Calculated properties

Sc$_{3}$AlGaN$_{5}$ [Imm2] by HSE06+D3(BJ)-ATM (remark: doubtful: it includes the strain energy of another functional's geometry) → mixing energy relative to Sc$_{3}$Al$_{2}$N$_{5}$ and Sc$_{3}$Ga$_{2}$N$_{5}$ in the Immm structure 3.737 meV/atom